DFT results

BaMg4Si3 (P4/mmm), (101) surface by r²SCAN -> E$_{surf}$ 0.81 J/m^2
Co1 Fe4 Nd1 (P6̄m2), (213̄2) slab by r²SCAN -> E$_{surf}$ 1.95 J/m^2
PtGe2 (Pnnm), (101) surface by r²SCAN -> E$_{surf}$ 0.96 J/m^2
Ta$_{8}$Mo (I4/mmm), (3 0 1) facet by r²SCAN -> E$_{surf}$ 2.61 J/m^2